Formula	Case	Functional	Remark	Result
clean Co(0001)	reaction HfCp(OMe)3 → Hf(C5H5)(OMe)2* + OMe* (HfCp(OMe)3 = (cyclopentadienyl)trimethoxohafnium), in-plane cell area 0.84 nm², pressure of the gas 10 Pa	transition-state theory on optB88-vdW//r2SCAN+rVV10	r2SCAN+rVV10 missed its lab check on sticking probabilities; crowded by its periodic images	log10 of the rate constant of the reaction from the adsorbed state in s⁻¹ (250 °C) 8.3
amorphous HfO2 with 6.7 OH per nm²	reaction [C5H9O2]* + HfCp(NMe2)3 → NMe2* + [C5H9O2]Hf(C5H5)(NMe2)2* (HfCp(NMe2)3 = (cyclopentadienyl)tris(dimethylamido)hafnium) at a full inhibitor layer of pivalic acid (bound by tBuCOOH + OH* → C5H9O2* + H2O; 3.3 per nm²), 1.19 nm² cell, gas at 10 Pa	transition-state theory on ωB97M-V//r2SCAN+rVV10	not checked against measurements; from a constrained structure, not a true saddle; one patch of a glass that a learned potential made; with estimated vibrations	log10 of the rate constant of the reaction from the adsorbed state in s⁻¹ (250 °C) -16.3
amorphous Si3N4 with 4.3 NH2 and 4.3 NH per nm²	reaction [C4H7O2]* + MoO2Cl2 → Cl* + [C4H7O2]MoO2Cl at a full inhibitor layer of butanoic acid (bound by nPrCOOH + NH2* → C4H7O2* + NH3; 4.3 per nm²), 1.16 nm² cell, gas at 10 Pa	transition-state theory on optB88-vdW//r2SCAN+rVV10	not checked against measurements; a higher saddle may lie on the way; from a constrained structure, not a true saddle; its edge-sharing tetrahedra may be unusually reactive; one patch of a glass that a learned potential made; other bonds change too; the slab has a lower form; the true top may be higher; with estimated vibrations	log10 of the rate constant of the reaction from the adsorbed state in s⁻¹ (400 °C) -12.2
amorphous Al2O3 with 7.2 OH per nm²	reaction O-H* + Hf(NMe2)4 → O-Hf(NMe2)3* + HNMe2 (Hf(NMe2)4 = tetrakis(dimethylamido)hafnium) at a full inhibitor layer of butylphosphonic acid (bound by BuPO3H2 + OH* → PC4H10O3* + H2O; 5.4 per nm²), less one molecule per cell,, 1.11 nm² cell, gas at 10 Pa	transition-state theory on HSE06-D3(BJ)//r2SCAN+rVV10	not checked against measurements; from a constrained structure, not a true saddle; one patch of a glass that a learned potential made; the reference layer relaxed to a lower form; the slab has a lower form; with estimated vibrations	log10 of the rate constant of the reaction from the adsorbed state in s⁻¹ (250 °C) -47.9
amorphous SiO2 film surface with an areal OH density of 4.1/nm²	reaction O-H* + HfCp2Cl2 → O-Hf(C5H5)Cl2* + CpH (HfCp2Cl2 = dichlorobis(cyclopentadienyl)hafnium) at a full inhibitor layer of bis(dimethylamino)dimethylsilane (bound by SiMe2(NMe2)2 + H* → SiC4H12N* + C2H7N; 2.1 per nm²), less one molecule per cell,, in-plane cell area 1.45 nm², pressure of the gas 10 Pa	transition-state theory on ωB97M-V//r2SCAN+rVV10	not checked against measurements; one patch of a glass that a learned potential made; the reference layer relaxed to a lower form; the slab has a lower form; with estimated vibrations	log10 of the rate constant of the reaction from the adsorbed state in s⁻¹ (250 °C) -1.8
clean W(110)	reaction [C5H7O2]* + Mo(MeCp)(CO)2(NO) → [C5H7O2]Mo(MeCp)(CO)(NO)* + CO (Mo(MeCp)(CO)2(NO) = dicarbonyl(methylcyclopentadienyl)(nitrosyl)molybdenum) at a full inhibitor layer of acetylacetone (enol) (bound by Hacac → C5H7O2* + ½ H2; 2.7 per nm²), in-plane cell area 1.48 nm², pressure of the gas 10 Pa	transition-state theory on optB88-vdW//r2SCAN+rVV10	not checked against measurements; a spectator ligand has slipped on or left its metal; an unconfirmed saddle; with estimated vibrations	log10 of the rate constant of the reaction from the adsorbed state in s⁻¹ (250 °C) -15.1
amorphous MoO3 with 4.1 OH per nm² (a model of molybdenum's native oxide)	reaction [C2H5O]* + MoCl5 → Cl* + [C2H5O]MoCl4 at a full inhibitor layer of ethanol (bound by EtOH + OH* → C2H5O* + H2O; 3.4 per nm²), less one molecule per cell,, 1.46 nm² cell, gas at 10 Pa	transition-state theory on HSE06-D3(BJ)//r2SCAN+rVV10	not checked against measurements; one patch of a glass that a learned potential made; with estimated vibrations	log10 of the rate constant of the reaction from the adsorbed state in s⁻¹ (400 °C) 8.7
clean Cu(111)	reaction [C5H4N]* + MoO2Cl2 → Cl* + [C5H4N]MoO2Cl* at a full inhibitor layer of pyridine (bound by pyridine → C5H4N* + ½ H2; 4.7 per nm²), in-plane cell area 1.48 nm², pressure of the gas 10 Pa	transition-state theory on optB88-vdW//r2SCAN+rVV10	not checked against measurements; from a constrained structure, not a true saddle; the adsorbed precursor is ionized, so this holds only at about one per cell; with estimated vibrations	log10 of the rate constant of the reaction from the adsorbed state in s⁻¹ (400 °C) -1.2
bare Mo(110)	reaction [C5H14NSi]* + Hf(NMe2)4 → NMe2* + [C5H14NSi]Hf(NMe2)3* (Hf(NMe2)4 = tetrakis(dimethylamido)hafnium) at a full inhibitor layer of (dimethylamino)trimethylsilane (bound by SiMe3(NMe2) → SiC5H14N* + ½ H2; 2.0 per nm²), 1.54 nm² cell, gas at 10 Pa	transition-state theory on rev-vdW-DF2//r2SCAN+rVV10	not checked against measurements; with estimated vibrations	log10 of the rate constant of the reaction from the adsorbed state in s⁻¹ (250 °C) -13.7
bare Ru(0001)	reaction HfCp(NMe2)3 → Hf(C5H5)(NMe2)2* + NMe2* (HfCp(NMe2)3 = (cyclopentadienyl)tris(dimethylamido)hafnium) at a full inhibitor layer of 3-hexyne (bound by hexyne → C6H9* + ½ H2; 3.2 per nm²), 1.57 nm² cell, gas at 10 Pa	transition-state theory on rev-vdW-DF2//r2SCAN+rVV10	not checked against measurements; from a constrained structure, not a true saddle; the inhibitors move aside, over an unknown barrier; with estimated vibrations	log10 of the rate constant of the reaction from the adsorbed state in s⁻¹ (250 °C) -26.7